{"compound": "Fe6Ge4Zr (0001)", "space_group": "R-3m, rhombohedral", "system": "19.7 Å thick layer", "method": "optB86b-vdW", "remark": "not the ground state; doubtful: it includes the strain energy of another functional's geometry", "surface energy [J/m²]": 1.81}
{"compound": "ordered Hf0.5Zr0.5N (010)", "space_group": "C2/m, monoclinic", "system": "6.3 Å thick layer", "method": "SevenNet-0 (machine-learned potential)", "surface energy [J/m²]": 2.02}
{"compound": "MgHf4In5", "space_group": "P4/mmm", "system": "(101) surface, 6.1 Å film", "method": "HSE06", "remark": "doubtful: it includes the strain energy of another functional's geometry", "surface energy [J/m²]": 1.46}
{"compound": "CuSc5Zn4 (110)", "space_group": "P4/mmm, tetragonal", "system": "9.3 Å thick layer", "method": "HSE06", "remark": "doubtful: it includes the strain energy of another functional's geometry", "surface energy [J/m²]": 1.45}
{"compound": "anti-K2NiF4-type Br2K4O (100)", "system": "7.7 Å thick layer", "method": "SevenNet-0 (machine-learned potential)", "surface energy [J/m²]": 0.19}
{"compound": "CaO2 (100)", "space_group": "Pna21, orthorhombic", "system": "3.5 Å thick layer", "method": "MACE-MPA-0 (machine-learned potential)", "surface energy [J/m²]": 0.91}
{"compound": "NNb2Zr (100)", "space_group": "P4/nmm, tetragonal", "system": "4.9 Å thick layer", "method": "MS0", "remark": "doubtful: it includes the strain energy of another functional's geometry", "surface energy [J/m²]": 2.34}
{"compound": "AuIr2Mg3Y3 (10-10)", "space_group": "P-62m, hexagonal", "system": "19.1 Å thick layer", "method": "r2SCAN", "surface energy [J/m²]": 1.25}
{"compound": "ordered Ga0.5Al0.5P (11-20)", "space_group": "R-3m, rhombohedral", "system": "5.8 Å thick layer", "method": "PBEsol", "surface energy [J/m²]": 1.04}
{"compound": "AlCu3Pt4 (100)", "space_group": "C2/m, monoclinic", "system": "9.9 Å thick layer", "method": "r2SCAN+SOC", "remark": "doubtful: it includes the strain energy of another functional's geometry", "surface energy [J/m²]": 1.99}
{"compound": "Sc4Pd2AuIn", "space_group": "R-3m", "system": "(11-20) surface, 7.1 Å film", "method": "MACE-MPA-0 (machine-learned potential)", "surface energy [J/m²]": 0.95}
{"compound": "CsP2RbZn2 (11-20)", "space_group": "P-3m1, trigonal", "system": "6.1 Å thick layer", "method": "PET-OMAD-S (machine-learned potential)", "surface energy [J/m²]": 0.45}
{"compound": "Au3InMg2Y3 (010)", "space_group": "Amm2, orthorhombic", "system": "6.5 Å thick layer", "method": "r2SCAN", "surface energy [J/m²]": 1.40}
{"compound": "AgCuIn2S4", "space_group": "I-42m", "system": "(100) surface, 8.5 Å film", "method": "PBEsol", "surface energy [J/m²]": 0.96}
{"compound": "InPd4Y5 (101)", "space_group": "P4/mmm, tetragonal", "system": "10.3 Å thick layer", "method": "r2SCAN", "remark": "doubtful: the cells may differ in a second way, such as a distortion that only some of them made, so their differences needn't come from the stated change", "surface energy [J/m²]": 1.42}
{"compound": "AuInLa (010)", "space_group": "Pnma, orthorhombic", "system": "9.6 Å thick layer", "method": "PBEsol", "surface energy [J/m²]": 1.01}
{"compound": "Cu2MgSe2 (11-20)", "space_group": "R-3m, rhombohedral", "system": "11.7 Å thick layer", "method": "r2SCAN", "surface energy [J/m²]": 0.50}
{"compound": "BrCaI2K (100)", "space_group": "P21/m, monoclinic", "system": "17.5 Å thick layer", "method": "r2SCAN+D3(BJ)", "remark": "doubtful: it includes the strain energy of another functional's geometry", "surface energy [J/m²]": 0.25}
{"compound": "N2STi2 (010)", "space_group": "Cmc21, orthorhombic", "system": "8.9 Å thick layer", "method": "PBEsol", "surface energy [J/m²]": 1.25}
{"compound": "Hf2S (11-20)", "space_group": "P63/mmc, hexagonal", "system": "10.0 Å thick layer", "method": "r2SCAN", "surface energy [J/m²]": 1.96}
{"compound": "Ru2NiCuAl4", "space_group": "I4mm", "system": "(100) surface, 4.0 Å film", "method": "HSE06", "remark": "doubtful: it includes the strain energy of another functional's geometry", "surface energy [J/m²]": 2.12}
{"compound": "Ga2O3", "space_group": "Pbcn", "system": "(100) surface, 3.7 Å film", "method": "r2SCAN+D3(BJ)", "surface energy [J/m²]": 1.64}
{"compound": "Co6HfSi6 (10-11)", "space_group": "P6/mmm, hexagonal", "system": "11.0 Å thick layer", "method": "r2SCAN", "surface energy [J/m²]": 2.19}
{"compound": "HfS2 (001)", "space_group": "Fd-3m, cubic", "system": "7.7 Å thick layer", "method": "HSE06", "surface energy [J/m²]": 0.56}
{"compound": "TiMo11", "space_group": "Cmmm", "system": "(010) surface, 19.9 Å film", "method": "HSE06", "remark": "doubtful: it includes the strain energy of another functional's geometry", "surface energy [J/m²]": 3.24}
{"compound": "CsKSiH6", "space_group": "F-43m", "system": "(110) surface, 11.4 Å film", "method": "SCAN", "remark": "doubtful: it includes the strain energy of another functional's geometry", "surface energy [J/m²]": 0.18}
{"compound": "CrMn2Si (110)", "space_group": "Fm-3m, cubic", "system": "5.9 Å thick layer", "method": "LDA", "remark": "doubtful: it includes the strain energy of another functional's geometry", "surface energy [J/m²]": 3.27}
{"compound": "AuCaLaPd (110)", "space_group": "F-43m, cubic", "system": "5.1 Å thick layer", "method": "HSE06", "remark": "doubtful: it includes the strain energy of another functional's geometry", "surface energy [J/m²]": 0.68}
{"compound": "La2PtSi2", "space_group": "C2/m", "system": "(010) surface, 8.6 Å film", "method": "TM", "remark": "doubtful: it includes the strain energy of another functional's geometry", "surface energy [J/m²]": 1.51}
{"compound": "Ca3Si4Zn2 (010)", "space_group": "C2/m, monoclinic", "system": "8.2 Å thick layer", "method": "r2SCAN+rVV10", "surface energy [J/m²]": 1.23}
{"compound": "Al2Au7Cu (100)", "space_group": "I4/mmm, tetragonal", "system": "4.1 Å thick layer", "method": "r2SCAN", "surface energy [J/m²]": 1.00}
{"compound": "TiCo", "space_group": "Cmcm", "system": "(001) surface, 7.9 Å film", "method": "LDA", "remark": "doubtful: it includes the strain energy of another functional's geometry", "surface energy [J/m²]": 2.61}